DFT results

crystal & symmetry & method & result \\
\hline
Cs₃RbOs₂O₈ & P3̄m1 & DFT-r2SCAN & magnitude of the Os spin magnetic moment with spin-orbit coupling 0.64 μ_B; magnitude of the O spin magnetic moment with spin-orbit coupling 0.17 μ_B \\
CrHfSnO₆ & P3̄1c & r2SCAN+U & magnitude of the Cr spin magnetic moment with spin-orbit coupling 1.75 μ_B; total spin moment (SOC included) 2.00 μB per formula unit \\
RbLi₃Np₂S₆ & C2/m & r2SCAN+rVV10 & magnitude of the Np spin magnetic moment with spin-orbit coupling 2.67 μ_B \\
MgTi₂MnIr₂Al₂ & P4̄m2 & DFT-r2SCAN & magnitude of the Mn spin magnetic moment with spin-orbit coupling 3.73 μ_B \\
Ni8Pt2Ge & C2/m & DFT-r2SCAN & magnitude of the Pt spin magnetic moment with spin-orbit coupling 0.27 μ_B; total spin moment (SOC included) 4.89 μB per formula unit \\
CuPuBr₆ & C2/m & r2SCAN+rVV10 & magnitude of the Cu spin magnetic moment with spin-orbit coupling 0.49 μ_B; magnitude of the Pu spin magnetic moment with spin-orbit coupling 3.87 μ_B; total spin moment (SOC included) 2.89 μB per formula unit \\
Rb₂Pu₂ZrS₆ & C2/m & r2SCAN+rVV10 & magnitude of the Pu spin magnetic moment with spin-orbit coupling 4.51 μ_B \\
Ca₂CoPtN & P4/mmm & DFT-r2SCAN & magnitude of the Co spin magnetic moment with spin-orbit coupling 1.40 μ_B \\
TlMnTeO₆ & P312 & DFT-r2SCAN & magnitude of the Tl spin magnetic moment with spin-orbit coupling 0.15 μ_B; magnitude of the Mn spin magnetic moment with spin-orbit coupling 2.38 μ_B; total spin moment (SOC included) 2.30 μB per formula unit \\
Li₃Np₂PuSe₆ & C2/m & DFT-r2SCAN & magnitude of the Np spin magnetic moment with spin-orbit coupling 3.56 μ_B; magnitude of the Pu spin magnetic moment with spin-orbit coupling 4.71 μ_B; total spin moment (SOC included) 12.60 μB per formula unit \\
Tl₂InNpS₄ & P2/m & r2SCAN+rVV10 & magnitude of the Np spin magnetic moment with spin-orbit coupling 3.33 μ_B \\
TlFeCr₂O₈ & C2/m & r2SCAN+U & magnitude of the Fe spin magnetic moment with spin-orbit coupling 3.98 μ_B \\
TlCeBr₄ & C2/c & r2SCAN+U & magnitude of the Ce spin magnetic moment with spin-orbit coupling 0.99 μ_B; total spin moment (SOC included) 0.99 μB per formula unit \\
TaNb₂Mn & P4/mmm & DFT-r2SCAN & magnitude of the Nb spin magnetic moment with spin-orbit coupling 0.53 μ_B; magnitude of the Mn spin magnetic moment with spin-orbit coupling 2.74 μ_B \\
K₃Y₃NpSe₈ & R3̄m & r2SCAN+rVV10 & magnitude of the Np spin magnetic moment with spin-orbit coupling 2.90 μ_B \\
LiTlReBr₆ & P3̄1c & r2SCAN+rVV10 & magnitude of the Re spin magnetic moment with spin-orbit coupling 1.90 μ_B \\
RbCuICl₆ & C2 & r2SCAN+rVV10 & magnitude of the Cu spin magnetic moment with spin-orbit coupling 0.55 μ_B \\
CuAlCr₄Te₈ & F4̄3m & r2SCAN+rVV10 & magnitude of the Cr spin magnetic moment with spin-orbit coupling 3.14 μ_B \\
KFeAuI₅ & C2/c & r2SCAN+U+rVV10 & magnitude of the Fe spin magnetic moment with spin-orbit coupling 3.77 μ_B \\
NiSb2F8 & C2/c & r2SCAN+U & magnitude of the Ni spin magnetic moment with spin-orbit coupling 1.75 μ_B \\
Ba₂UMoO₆ & Fm3̄m & r2SCAN+U & magnitude of the U spin magnetic moment with spin-orbit coupling 0.84 μ_B; magnitude of the Mo spin magnetic moment with spin-orbit coupling 1.68 μ_B \\
GaOsO₄ & I4₁md & DFT-r2SCAN & magnitude of the Os spin magnetic moment with spin-orbit coupling 1.12 μ_B \\
Pb₂MgNpO₆ & C2/m & r2SCAN+U & magnitude of the Np spin magnetic moment with spin-orbit coupling 0.91 μ_B \\
Cs₂Hg₃CdF₁₂ & R3̄m & DFT-r2SCAN & magnitude of the Hg spin magnetic moment with spin-orbit coupling 0.19 μ_B \\
K₂PuO₄ & I4/mmm & r2SCAN+U & magnitude of the Pu spin magnetic moment with spin-orbit coupling 1.69 μ_B \\
Tl2VBr2Cl4 & Immm & r2SCAN+U+rVV10 & magnitude of the V spin magnetic moment with spin-orbit coupling 0.99 μ_B \\
Li₃Cu₂PtO₆ & C2/m & DFT-r2SCAN & magnitude of the Cu spin magnetic moment with spin-orbit coupling 0.83 μ_B; magnitude of the O spin magnetic moment with spin-orbit coupling 0.20 μ_B; total spin moment (SOC included) 2.99 μB per formula unit \\
CsLuUS5 & Cmcm & r2SCAN+rVV10 & magnitude of the U spin magnetic moment with spin-orbit coupling 1.79 μ_B \\
LaUSe₄ & C2/m & r2SCAN+rVV10 & magnitude of the U spin magnetic moment with spin-orbit coupling 1.22 μ_B \\
Cs₂PbCuF₆ & I4/mmm & r2SCAN+U & magnitude of the Cu spin magnetic moment with spin-orbit coupling 0.79 μ_B \\
RbLi₂PuBr₆ & R3 & r2SCAN+rVV10 & magnitude of the Pu spin magnetic moment with spin-orbit coupling 4.64 μ_B; total spin moment (SOC included) 4.86 μB per formula unit \\
Mg₃CrTa₃N₈ & R3̄m & DFT-r2SCAN & magnitude of the Cr spin magnetic moment with spin-orbit coupling 2.31 μ_B \\